Simulation summary

VNbMo2O10 in P4mm, neutral Nb interstitial, 28-atom cell, from the pure elements | PBEsol (remark: doubtful) | E_form -0.9 eV
CrRh₂, (001)-oriented film, ~11 Å thick | TM | DOS near EF (about ±0.2 eV) 1.182 states/eV per atom | spin polarisation in the vicinity of the Fermi level 33.57 % | highest spin moment of any atom 2.903 μB
Co₅Ni₂, (001)-oriented film, t_film ≈ 11 Å, surface ∥ parent {210}_cubic, outermost Co → Fe | PBEsol | average nearest-neighbor distance ⟨dNN⟩ 2.392 Å | out-of-plane distance between the outermost atoms 9.819 Å | shortest interatomic distance between a substituted site and the remainder of the film 2.338 Å
Ni₃In in Pm3̄m, antimony on the indium site, 1 out of 8 | HSE06 (remark: doubtful: the average over energy may be far from the value at the Fermi level itself, and can even change the other way) | spin polarisation in the vicinity of the Fermi level -6.31 %
IOF₃ in P2₁2₁2₁ | LDA | calculated largest gap near EF 3.525 eV | calculated energy separation between the highest filled and lowest empty states 3.525 eV
PdPt₇Zn₃ in Cm | PET-OMAD-S (machine-learned potential) | volume per atom 15 Å³/atom
CaZrIr4Si4 in P4/mmm, Ge substituting for Si (site 2 of 2), 1 in 16 | HSE06 (remark: doubtful: it includes the strain energy of another functional's geometry) | energy of substitution 0.7 eV
Pt₅Ga₃ in Pbam | r2SCAN+rVV10 | DOS near EF (about ±0.4 eV) 0.280 states/eV per atom